Calculated properties

Compound & Theory & Remark & Result \\
\hline
Ag adatom at a close-packed V(110) step & transition-state theory on r2SCAN+rVV10 with PBEsol's prefactor & this method missed its lab check on barriers; the program warned about an electronic state; the prefactor is assumed, and may be tenfold off & interlayer mass-transport rate per path, exchange mechanism, downward, at 25 °C 28000 s⁻¹; interlayer mass-transport rate per path, exchange mechanism, downward, at 100 °C 950000 s⁻¹; interlayer mass-transport rate per path, exchange mechanism, downward, at 250 °C 5.3e+07 s⁻¹; interlayer mass-transport rate per path, exchange mechanism, downward, at 400 °C 5e+08 s⁻¹ \\
individual Cr adatom at the Rh(111) B-step with triangular microfacets & transition-state theory on r2SCAN+rVV10 with PBEsol's prefactor & this method missed its lab check on barriers; the slab's magnetism may be an artefact; the prefactor is assumed, and may be tenfold off & interlayer mass-transport rate per path, exchange mechanism, downward, at 25 °C 97000 s⁻¹; interlayer mass-transport rate per path, exchange mechanism, downward, at 100 °C 3e+06 s⁻¹; interlayer mass-transport rate per path, exchange mechanism, downward, at 250 °C 1.5e+08 s⁻¹; interlayer mass-transport rate per path, exchange mechanism, downward, at 400 °C 1.3e+09 s⁻¹ \\
single Al adatom at an Ni-substituted B-type step of Al(111), with every second edge atom replaced by Ni & transition-state theory on r2SCAN+rVV10 & this method missed its lab check on barriers; the adatom is metastable, as it's lower once it enters or rearranges the surface; a lower route may have been missed; probably depends on the cell's size; the clean slab's structure differs between functionals; the added element's arrangement is assumed & interlayer mass-transport rate per path, exchange mechanism, downward, at 25 °C 2.4e+09 s⁻¹; interlayer mass-transport rate per path, exchange mechanism, downward, at 100 °C 1e+10 s⁻¹; interlayer mass-transport rate per path, exchange mechanism, downward, at 250 °C 5.5e+10 s⁻¹; interlayer mass-transport rate per path, exchange mechanism, downward, at 400 °C 1.4e+11 s⁻¹ \\
individual Fe adatom at the Hf(0001) B-step with triangular microfacets & transition-state theory on PBEsol & the same calculation in r2SCAN+rVV10 missed its lab check on barriers; the adatom is metastable, as it's lower once it enters or rearranges the surface; functionals disagree on its spin; the prefactor is assumed, and may be tenfold off & interlayer mass-transport rate per path, exchange mechanism, downward, at 25 °C 3.1e+07 s⁻¹; interlayer mass-transport rate per path, exchange mechanism, downward, at 100 °C 3.6e+08 s⁻¹; interlayer mass-transport rate per path, exchange mechanism, downward, at 250 °C 6.2e+09 s⁻¹; interlayer mass-transport rate per path, exchange mechanism, downward, at 400 °C 3e+10 s⁻¹ \\
a single Au adatom at a close-packed step of Ta(110) & transition-state theory on RPBE with PBEsol's prefactor & the same calculation in r2SCAN+rVV10 missed its lab check on barriers; the prefactor is assumed, and may be tenfold off & interlayer mass-transport rate per path, exchange mechanism, downward, at 25 °C 1.3e-05 s⁻¹; interlayer mass-transport rate per path, exchange mechanism, downward, at 100 °C 0.032 s⁻¹; interlayer mass-transport rate per path, exchange mechanism, downward, at 250 °C 220 s⁻¹; interlayer mass-transport rate per path, exchange mechanism, downward, at 400 °C 31000 s⁻¹ \\
a single Ni adatom at an A step (with a square microfacet) of Ti(0001) & transition-state theory on RPBE with PBEsol's prefactor & the same calculation in r2SCAN+rVV10 missed its lab check on barriers; the prefactor is assumed, and may be tenfold off & interlayer mass-transport rate per path, exchange mechanism, downward, at 25 °C 1600 s⁻¹; interlayer mass-transport rate per path, exchange mechanism, downward, at 100 °C 120000 s⁻¹; interlayer mass-transport rate per path, exchange mechanism, downward, at 250 °C 1.5e+07 s⁻¹; interlayer mass-transport rate per path, exchange mechanism, downward, at 400 °C 2.3e+08 s⁻¹ \\
individual Cr adatom at the Ag(111) B-step with triangular microfacets & transition-state theory on RPBE with r2SCAN+rVV10's prefactor & the same calculation in r2SCAN+rVV10 missed its lab check on barriers; the prefactor is assumed, and may be tenfold off; only a scale, as the barrier is under 3 kT & interlayer mass-transport rate per path, exchange mechanism, downward, at 250 °C 1.6e+11 s⁻¹; interlayer mass-transport rate per path, exchange mechanism, downward, at 400 °C 2.6e+11 s⁻¹ \\